HSE06 on r2SCAN+rVV10 geometries gives (Ca, Si)-codoped w-AlN with Ca on 8.33% and Si on 8.33% of cation sites (fully relaxed, single Al40Ca4Si4N48 SQS) (remark: this method missed its lab check) a theoretical band gap (counting any defect levels) of 4.39 eV.